Computed values

DD-r²SCAN gives C on O's site in monoclinic ZrO2 (P21/c) (on the O site with 3 Zr neighbours at a mean 2.09 Å, net spin 1 μB at charge +5 and 0 μB at charge +4, in a metastable form at charge +4) (remark: it has rearranged away from the named sites; one charge is never the lowest (negative U); the host also self-traps holes; such barriers missed their lab check, and real ones can be far lower) an Eb,p (classical, CC diagram, q = +4 before capture) of 0.31 eV and a hole capture barrier from Marcus theory (initial charge state +4) of 0.23 eV.
rev-vdW-DF2 gives the surface step CH3CH2OH* + F* → CH3CH2O* + HF* on the (111) face of platinum an O-H bond length in the transition state (breaking bond) of 1.40 Å, a forming H-F bond distance at the TS of 1.02 Å, a magnitude of the TS imaginary frequency with the slab atoms held fixed of 32 1/cm, a q_Bader(ads) at the TS of -0.42 e and a ΔZPE‡ (forward) of -0.06 eV.
PBEsol ΔSCF on r²SCAN+rVV10 geometries gives an F atom (in FN; bonded to N, and to Mg of the surface) of reacted NF3 (split into FN (on Mg and O) and 2 × F (on Mg)) on clean MgO(100) slab (coverage 0.71 per nm²) (remark: not checked against measurements; other products may be lower; less sure, as electrons probably drifted into a level that the hole pulls down) a F 1s BE shift (reference: F attached to N in NF3 vapor) of -5.30 eV.
DFT (PBEsol) gives the band of the O-H stretch of OH bonded to Al and Si (mixed with the O-H stretch of weakly hydrogen-bonded OH bonded to Si; one mode per cell) at the reacting site after the step O-SiMe3* + Al2Me6 → O-Al2Me5* + SiMe4 (earlier: SiMe3(NMe2) binds at O-H and loses NMe2 as HNMe2) on hydroxylated α-cristobalite SiO2(101) (single silanols, 4.9 OH/nm²) (1.6 nm² cell) (remark: not checked against measurements; the product may have lower forms) an infrared intensity per cell for polarization perpendicular to the surface of 1.6 km/mol.